Calculated properties

An In atom (bonded to 5 O; 3.34 Å from the defect) at interstitial H (charge -1; as H on metal; nearest metals Ga at 1.6 Å, Ga at 2.0 Å, Zn at 2.6 Å, Zn at 3.1 Å and In at 3.3 Å) in a-InGaZnO (In:Ga:Zn = 2:1:3) was studied in r²SCAN (remark: not checked against measurements; a learned potential made the glass; usually not the lowest form at this charge; without the cell's charged background, about 0.2 eV higher per unit of positive charge; with the core hole its sign may differ), where its initial-state In 1s core-level binding energy shift relative to the In average in the defect-free film equals -0.12 eV and its initial-state ΔBE(In 1s) vs. the same atom without the defect equals 0.11 eV.
A C atom (in C3H8AlO2; bonded to H, O and 2 C) of the adsorbed product of the step O-AlMe(OiPr)* + H2O → O-Al(OH)(OiPr)* + CH4 (earlier: AlMe2(OiPr) monomer binds at O-H and loses Me as CH4) on OH-terminated α-cristobalite SiO₂(101) bearing 4.9 single Si–OH groups per square nanometer (surface concentration Γ = 0.61 nm⁻²) was studied in PBEsol ΔSCF on r²SCAN+rVV10 geometries (remark: not checked against measurements; the product may have lower forms), where its ΔBE(C 1s) vs. C bonded to H, O and 2 C in AlMe2(OiPr)(g) equals -0.20 eV.
Within PBEsol + Landauer transport, the Σ9 (221) symmetric tilt grain boundary about the [1-10] axis in CsCl-type RuAl with Cu in place of Al (solute coverage of 3.75 nm⁻²) (remark: the same calculation in r2SCAN missed its lab check on pure metals' clean boundaries; may not be converged) is found to have a solute-induced increase in specific grain boundary resistance of 0.31 fΩ m², an areal resistance of 1.13 fΩ m², a mean electron reflection probability of 60.9 % and a G/A (Landauer) of 0.5393 ×10¹⁵ S/m².
a single Mo atom inserted into an organosilicate glass network (SiCOH) with a 2:3 ratio of methyl groups to Si atoms (charge state +2, averaged over the lowest-energy site in each cell) was studied in r²SCAN (remark: this method missed its lab check; the glass is a bond-switching model), where its nearest-neighbour distance from Mo equals 2.15 Å.
Within r²SCAN with semicore states, an O atom (bonded to 3 In and 1 Ga at 1.91 to 2.23 Å) in low-density non-crystalline InGaZnO₄ (mass density 5.24 g/cm³) (defect-free quenched configuration #8) (remark: such values missed their lab check; a learned potential made the glass) is found to have a ¹⁷O C_Q of -1.81 MHz.
Within transition-state theory on optB88-vdW//r²SCAN+rVV10 (no better than guessing on published processes), the initial uptake of tetrakis(tert-butoxo)hafnium after the inhibitor (dimethylamino)trimethylsilane (100 Pa; a layer with a one-molecule gap in each cell wherever it stays) on bare Ru(0001) versus amorphous HfO2 with 6.7 OH per nm² (precursor at 10 Pa) (remark: r2SCAN+rVV10 missed its lab check on sticking probabilities; first steps on ideal surfaces, not a film's selectivity; one patch of a glass that a learned potential made; the limits are for a further step that takes 1 s or no time; this approach missed its lab check on selectivity; uptake on HfO2 is rough; uptake on Ru(0001) may be too high) is found to have a lower limit of log10 of the uptake-rate ratio Ru(0001)/HfO₂ at 150 °C of 0.0 and a log10(uptake rate on Ru(0001) / uptake rate on HfO₂) at 150 °C, upper limit of 9.5.
Within rev-vdW-DF2//r²SCAN+rVV10, the reaction [C5H9O2]* + MoCl5 → Cl* + [C5H9O2]MoCl4* at a full inhibitor layer of pivalic acid (bound by tBuCOOH → C5H9O2* + ½ H2; 3.9 per nm²) on bare TiN(100) (1.78 nm² cell) (remark: not checked against measurements; from a constrained structure, not a true saddle; the reference layer relaxed to a lower form) is found to have an ETS − E(separated reactants) of 2.74 eV.
Within optB88-vdW//rev-vdW-DF2, the reaction (Cp)* → CHCHCHCHCH* on Ni/Si-terminated NiSi(010) (axes b < a < c) (remark: the same calculation in rev-vdW-DF2 missed its lab check; the barrier may be too low, as DFT didn't follow the whole path) is found to have an energy barrier for the surface reaction from the adsorbed initial state of 1.26 eV.
Within RPBE, Al-for-Mo substitution at the (114)[1-10] symmetric tilt grain boundary in MoSi₂ with the C11b structure (1 solute atom per 0.81 nm²) (remark: not checked against measurements) is found to have a solute segregation energy to the energetically preferred site from a substitutional site in bulk MoSi₂ (negative if bound) of -1.60 eV.
A Cl atom (bonded to 3 Ru of the surface) of the adsorbed product of the step MoCl5 → MoCl4* + Cl* on clean Ru(0001) (surface concentration Γ = 0.99 nm⁻²) was studied in PBEsol ΔSCF on r²SCAN+rVV10 geometries (remark: not checked against measurements; the product may have lower forms), where its Cl 2p3/2 core-level shift (CLS) from Cl bound to H in gas-phase HCl after conversion to the vacuum scale by adding the adsorbate-free surface's work function equals -3.32 eV.
pseudomorphic Pd on bare TiC(100) (3 monolayers) was studied in r²SCAN+rVV10, where its work function equals 4.83 eV, its minimum interatomic distance between the first monolayer and substrate C equals 2.00 Å, its q_Bader per atom (first layer) equals -0.12 e, its abs(ms) per atom in the topmost layer, Hirshfeld partitioning equals 0.27 μB and its top-layer εd relative to EF equals -1.59 eV.
Within GGA-PBEsol, Au replacing In in bixbyite In₂O₃ in Ia-3 (+2 charge state, on the S₆ indium site) is found to have a nearest-neighbor Au–O distance (6 O atoms) of 2.03 Å and a longitudinal force constant ΦL(Au–O) for the 6 O atoms nearest to Au of 11.3 eV/Å².
Within rev-vdW-DF2, cyclo[CH(SiH₂)CHCHCHCH]* decomposition to adsorbed cyclopentadienyl and SiH₂* over Ni-terminated δ-Ni₂Si(100) (indexed with b < a < c) (remark: this method missed its lab check; no saddle, as the path falls straight to the products) is found to have a maximum energy along the proposed reaction path, relative to the adsorbed reactant of 0.67 eV.
The reaction Br* + H* → HBr(g) (recombinative desorption) at an atom of a step's edge and a top atom bonded to it (C-Br and Si-H) on 4H-SiC(0001) with bilayer-height steps and H termination away from the reaction site (2.62 nm² supercell) was studied in transition-state theory on rev-vdW-DF2//r²SCAN+rVV10 (remark: r2SCAN+rVV10 missed its lab check on barriers; a spin crossing wasn't calculated; a structure isn't fully relaxed; its electronic state is in doubt), where its log10 of the rate constant in s⁻¹ at 1100 °C equals 6.3, its log10 of the rate constant in s⁻¹ at 1350 °C equals 7.5 and its log10 of the rate constant in s⁻¹ at 1600 °C equals 8.4.
Within a mean-field microkinetic model on rev-vdW-DF2 (worse than guessing on published processes), AB-type thermal ALD of Mo on the Mo(110) surface with A = MoBr₄ and B = AlH₃(N(CH₃)₃) (doses: 10 Pa for 2 s then 100 Pa for 10 s, with 5 s purges) (remark: this model missed its lab check; some by-products' volatility is assumed; saturation is unsure, as dense layers rebuild the surface; by-products leave only because the model's crowding weakens their binding; the cycles deposit an excess of the co-reactant's metal, off the film's composition, with solid AlN favoured; the co-reactant alone keeps depositing its own metal) is found to have a net Mo growth per cycle at 100 °C of 4.0 atoms/nm².
Within PW6B95-D3(BJ)//ωB97X-D3(BJ), the gas-phase ligand-exchange reaction WCl₆ + AlH₃ → WHCl₅ + AlH₂Cl (remark: not checked against measurements) is found to have a ΔH of reaction at 298 K of -76.3 kJ/mol.